{"compound": "MoTi5", "space_group": "#65", "method": "PET-MAD-S 1.6 (machine-learned potential)", "lowest optical phonon frequency at Γ (imaginary shown as negative) [cm^-1]": 109.8}
{"compound": "GaGeSbSe4", "space_group": "#160", "method": "r²SCAN", "remark": "doubtful: it includes the strain energy of another functional's geometry", "E_f [eV/atom]": -0.31}
{"compound": "Al2Cu2NiRhTa2", "space_group": "#115", "method": "r²SCAN", "D_calc [g/cm^3]": 10.50, "average nearest-neighbor distance ⟨dNN⟩ [Å]": 2.612, "a [Å]": 4.281, "lattice parameter c [Å]": 6.080, "average Ta-site bond length (14 nearest neighbors) [Å]": 2.800}
{"compound": "Sn2CdCaO6", "space_group": "#44", "system": "on the lattice of CaMgSn2O6", "method": "PBEsol", "lowest optical phonon frequency at Γ (imaginary shown as negative) [cm^-1]": 26.23, "average high-frequency dielectric constant": 4.638, "orientationally averaged refractive index in the long-wavelength limit": 2.154}
{"compound": "AlB4N5", "space_group": "R3m", "system": "+1% biaxial strain in the (0001) plane", "method": "r²SCAN", "total energy per atom referenced to zero strain [meV atom⁻¹]": 3.152, "average in-plane stress (σxx + σyy)/2 (tensile > 0) [GPa]": 7.948}
{"compound": "IrLa2Ca2", "space_group": "#123", "method": "mBEEF", "mean density of states in a window of roughly ±0.2 eV centred on EF [states/eV per atom]": 0.820}
{"compound": "Cd3HgSe4", "space_group": "R3m", "method": "HSE06", "computed Eg [eV]": 0.87}
{"compound": "PdZr2N", "space_group": "#166", "method": "PBEsol", "volume [Å^3/atom]": 15.4}
{"compound": "NbTaSb2", "space_group": "#25", "method": "r²SCAN", "E_f [eV/atom]": -0.11}
{"compound": "Ge2SnS2Se", "space_group": "#156", "method": "PET-OMat-S (machine-learned potential)", "bulk modulus K [GPa]": 34}
{"compound": "Al3Ru4Ta", "space_group": "#47", "method": "SevenNet-0 (machine-learned potential)", "Voigt–Reuss–Hill shear modulus [GPa]": 64.59, "Hill-averaged Young's modulus [GPa]": 175.6, "Poisson's ratio νH in the Hill approximation": 0.359, "polycrystalline longitudinal elastic wave velocity vl [km/s]": 5.502, "transverse elastic wave velocity in the polycrystal [km/s]": 2.577, "θD from elastic constants [K]": 356.5}
{"compound": "SnCdK2S3Se", "space_group": "#8", "method": "PBEsol", "E_f [eV/atom]": -0.81}
{"compound": "CuLaO", "space_group": "#129", "method": "HSE06", "E_f [eV/atom]": -1.87}
{"compound": "Pt5Sr", "space_group": "#191", "method": "WC", "mean density of states in a window of roughly ±0.2 eV centred on EF [states/eV per atom]": 0.610}
{"compound": "Cs4NaNBr2", "space_group": "#166", "method": "r²SCAN", "mean density of states in a window of roughly ±0.2 eV centred on EF [states/eV per atom]": 0.713}
{"compound": "AgYBaS2Te", "space_group": "#63", "method": "HSE06", "computed Eg [eV]": 1.58}
{"compound": "Mg2GeS4", "space_group": "#227", "method": "PBEsol", "Voigt–Reuss–Hill shear modulus [GPa]": 36.41, "Hill-averaged Young's modulus [GPa]": 94.02, "C11 [GPa]": 111.1, "C12 [GPa]": 56.93, "C44 [GPa]": 44.40}
{"compound": "2H-AlAgO2", "method": "PBEsol+D3(BJ)", "lowest optical phonon frequency at Γ (imaginary shown as negative) [cm^-1]": 47.03, "average high-frequency dielectric constant": 6.057, "orientationally averaged refractive index in the long-wavelength limit": 2.461, "linear birefringence (e-ray index minus o-ray index)": -0.198}
{"compound": "D022 Pd3V", "system": "+3% shear strain between [100] and [001]", "method": "GAM", "net magnetic moment μ [μ_B/atom]": 0.47}
{"compound": "Mo7Ta", "space_group": "#123", "method": "LDA", "mean density of states in a window of roughly ±0.2 eV centred on EF [states/eV per atom]": 0.538}
{"compound": "CaMg3SnN4", "space_group": "Cm", "method": "r²SCAN", "CBM effective mass [m_e]": 0.21}
{"compound": "GaIrZrMg", "space_group": "#216", "method": "PBEsol", "bulk modulus K [GPa]": 151}
{"compound": "Ag3TiS4", "space_group": "#215", "method": "SCAN", "mean density of states in a window of roughly ±0.2 eV centred on EF [states/eV per atom]": 0.596}
{"compound": "Bi2As2STe5", "space_group": "#160", "method": "rVV10", "volume [Å^3/atom]": 31.0}
{"compound": "AlIn3N3As", "space_group": "#8", "system": "on the lattice of Ga3AlN3As", "method": "r²SCAN", "remark": "without LO-TO splitting", "highest optical phonon frequency at Γ [cm^-1]": 887}
{"compound": "CuMg2Ba", "space_group": "#160", "method": "PBEsol", "direction-averaged ρλ [10⁻¹⁶ Ω m²]": 15.13, "bulk resistivity × MFP, basal plane [10⁻¹⁶ Ω m²]": 12.61, "c-axis resistivity scaling figure of merit (ρ0λ) [10⁻¹⁶ Ω m²]": 25.21, "Poisson's ratio νH in the Hill approximation": 0.311, "polycrystalline longitudinal elastic wave velocity vl [km/s]": 3.389, "transverse elastic wave velocity in the polycrystal [km/s]": 1.773}
{"compound": "LaH2Br", "space_group": "#166", "method": "rVV10", "computed lowest direct bandgap [eV]": 2.837}
{"compound": "Ag2BaP4", "space_group": "#70", "method": "r²SCAN", "computed lowest direct bandgap [eV]": 0.766}
{"compound": "VTa2C3", "space_group": "#129", "method": "r²SCAN", "D_calc [g/cm^3]": 11.81, "average nearest-neighbor distance ⟨dNN⟩ [Å]": 2.110, "a [Å]": 3.099, "lattice parameter c [Å]": 13.14, "average V-site bond length (6 nearest neighbors) [Å]": 2.161}
{"compound": "Ga2Fe4VTa", "space_group": "#139", "method": "PBEsol", "lowest optical phonon frequency at Γ (imaginary shown as negative) [cm^-1]": 107.2}
{"compound": "GaLiF4", "space_group": "#65", "method": "r²SCAN", "volume [Å^3/atom]": 10.4}
{"compound": "Tl2CaTe4", "space_group": "#66", "system": "on the lattice of CaIn2Te4", "method": "LDA", "computed Eg [eV]": 0.00}